Computed values

Crystal; Space group; System; Theory; Remark; Result
a-InGaZnO4 surface at a coverage of 6.9 OH/nm²; -; band of the antisymmetric C-H stretch of CH3 bonded to Sn (4 modes per cell) at the reacting site after the step O-SnMe3* + H2O → O-SnMe2(OH)* + CH4 (earlier: SnMe4 binds at O-H and loses Me as CH4), 1.2 nm² cell; rev-vdW-DF2; "one small patch, and a learned potential made the glass; the product may have lower forms"; average length of the stretching bonds 1.099 angstrom
a regular Si-N bond near the interface of nitrided SiO2 on Si(001); -; 1.5 Å into the amorphous SiO2 from interface 1, total charge 0, reaction: Si-N + NH3 → Si-NH2 + H-N; HISS + transition-state theory with a kT/h prefactor; "one path at one site in one model; not checked against measurements"; "log10(k_forward [s⁻¹]), ZPE included, at 125 °C 2.6; log10(k_forward [s⁻¹]), ZPE included, at 400 °C 7.1; zero-point-corrected log10 of the reverse reaction rate in s⁻¹ at 125 °C 7.7; zero-point-corrected log10 of the reverse reaction rate in s⁻¹ at 400 °C 10.1"
OH-terminated α-cristobalite SiO2(101) bearing 4.9 single Si–OH groups per square nanometer; -; "Sr atom (in C10H15Sr; bonded to 5 C, and to 4 O of the surface) of reacted Sr(C5Me5)2 (split into C10H15Sr (on O) and C10H16 (with H from the slab, with no bond to the surface)), coverage 0.61 per nm²"; r2SCAN ΔSCF on r2SCAN+rVV10 geometries; "not checked against measurements; other products may be lower"; "core-level Sr 3d5/2 binding-energy shift (relative to Sr bonded to 10 C in gaseous Sr(C5Me5)2) -0.28 eV; initial-state part of the Sr 3d5/2 shift (relative to Sr bonded to 10 C in gaseous Sr(C5Me5)2) -0.05 eV; final-state (screening) part of the Sr 3d5/2 shift (relative to Sr bonded to 10 C in gaseous Sr(C5Me5)2) -0.23 eV"
amorphous Al2O3 film on a β-Ga2O3(-201) substrate; -; "O atom (bonded to 3 Ga at 1.89 to 1.93 Å; 2.5 Å from the defect's centre; 6.1 Å into the β-Ga2O3 from the other interface) at an O vacancy (charge +2; 6.0 Å into the β-Ga2O3 from the interface) in a stack"; r2SCAN ΔSCF on HSE06 geometries; "atoms' shifts narrowly missed their lab check; one small model of the interface; the glass has partly ordered"; O 1s binding-energy shift (ΔEB) with respect to the average line in the β-Ga2O3 without the defect 0.83 eV
Mo(C6H6)(CO)3 adsorbed on H-precovered Mo(110) with 11.4 H atoms per nm²; -; 1.75 nm² cell; RPBE//rev-vdW-DF2; "the same calculation in rev-vdW-DF2 missed its lab check on clean surfaces; it may split as it lands"; ΔΔE_ads vs. clean surface (positive = weaker binding) 0.91 eV
distorted cubic TaN(100) without adsorbates; -; "C atom (bonded to 3 H and C; one of 2 alike) of intact adsorbed acetone, coverage 0.65 per nm²"; RPBE ΔSCF on r2SCAN+rVV10 geometries; "not checked against measurements; the thin slab distorts; the surface is metastable, as it has a lower form; the slab is probably too thin, so it may be 0.4 eV off"; core-level C 1s binding-energy shift (relative to C bonded to 3 H and C in gaseous acetone, after adding the adsorbate-free surface's work function) -3.13 eV
a-Ga-Zn-O (cation ratio Ga:Zn = 1:5); -; "O atom (bonded to 1 Ga and 2 Zn; 2.92 Å from the defect) at interstitial H (charge -1; as H on metal; nearest metals Zn at 1.6 Å, Zn at 1.7 Å, Ga at 3.3 Å, Zn at 3.4 Å and Zn at 3.5 Å)"; DFT (r2SCAN); "not checked against measurements; a learned potential made the glass; usually not the lowest form at this charge; includes a lasting rearrangement of the glass; without the cell's charged background, about 0.2 eV higher per unit of positive charge; with the core hole its sign may differ"; "initial-state chemical shift of the O 1s binding energy from its mean in the defect-free film -0.45 eV; initial-state oxygen 1s core-electron binding energy minus that of the same atom without the defect -0.20 eV"
rutile tin dioxide; -; Ag(Sn) center, net spin 0 μB at charge +1 and 1 μB at charge 0; r2SCAN + one-dimensional multiphonon theory with HSE06 coupling; "from an extrapolated curve; other routes probably dominate; such values missed their lab check badly, and real capture can be far faster"; direct non-radiative multiphonon capture cross-section for electrons at 300 K, defect initially in charge state +1 1.2e-16 cm²
monoclinic ZrO2(-111), initially bare, with O replaced by 2 Cl at 3.0 per nm²; -; recoil ejection of Zr from the surface, kick along the outward normal to the Zr atom, which has 4 Zr-O and 2 Zr-Cl bonds to the surface and lies 2.35 Å below the highest atom, 1.33 nm² cell at 0 K; r2SCAN+rVV10 on r2SCAN geometries; "not checked against measurements; the free atom's calculated spin isn't the real one's"; unrelaxed removal energy of neutral Zr (all atoms fixed) 22.66 eV
hexagonal gallium nitride; -; Li(i)-Cd(Ga) pair, charge +1, spin 1/2, about Cs symmetry; PBEsol on HSE06 geometries; -; "net unpaired spin on all cadmium atoms combined 0.03 electrons; net unpaired spin on all gallium atoms combined 0.01 electrons; net unpaired spin on all lithium atoms combined 0.00 electrons; net unpaired spin on all nitrogen atoms combined 0.97 electrons"
hydroxylated Al2O3(0001) of the α phase, with 15.3 bridging OH groups per nm²; -; reaction O-H* + SnCl4 → O-SnCl3* + HCl (first ligand exchange), 1.37 nm² cell; r2SCAN+rVV10; -; change in outward dipole moment per cell from the pre-reaction to the post-reaction surface (any gaseous product removed) -1.18 e Å
Mo(C6H6)(ads) on Mo3Si(110) with Si termination and a precoverage of 17.7 Si/nm²; -; 1.35 nm² cell; optB88-vdW//rev-vdW-DF2; "the same calculation in rev-vdW-DF2 missed its lab check on clean surfaces; the search may have missed a lower arrangement of the layer"; "E_form (ref. Mo(s), CH4(g), H2(g)) 5.20 eV; ΔΔE_ads vs. clean surface (positive = weaker binding) -0.01 eV"
iron (Fe); Im-3m, No. 229; in shear on (123) along [11-1], other stresses relaxed; DFT-PBEsol; -; "stored elastic energy under 19.5% shear deformation 99.6 meV per atom; stored elastic energy under 21% shear deformation 111.1 meV per atom; stored elastic energy under 21.9% shear deformation 117.7 meV per atom; stored elastic energy under 22.8% shear deformation 124.0 meV per atom; stored elastic energy under 24.5% shear deformation 135.3 meV per atom"
single Sr atom on free-standing monolayer 1H-WS2 with one S of the top layer substituted by O; -; where it lands from above, in a periodic sheet of 81 atoms; HSE06+rVV10 on r2SCAN+rVV10 geometries; the spin state depends on the k-mesh; "highest occupied eigenvalue aligned to the electrostatic vacuum potential on the atom's side -3.60 eV; ε_LUMO relative to E_vac on the atom's side -3.34 eV"
NiCp(NO) adsorbed on Ni-terminated δ-Ni2Si(100) (axes b < a < c) precovered with 4.8 I per nm²; -; 1.05 nm² cell; optB88-vdW//rev-vdW-DF2; "the same calculation in rev-vdW-DF2 missed its lab check on clean surfaces; an adsorbate's ring lies on the surface, and has nearly left its metal; it binds differently on the clean surface"; ΔΔE_ads vs. clean surface (positive = weaker binding) 1.37 eV
interstitial H in amorphous In-Ga-Sn oxide (In:Ga:Sn = 1:1:1); -; mean over sites, Fermi level at the conduction band minimum, against ½H2; HSE06 (relaxed in HSE06); "a learned potential made the glass; not checked against measurements; some of its traps are shallow in r2SCAN, and may ionise in a larger cell"; defect formation energy E^f[X^q] for q = -1 0.19 eV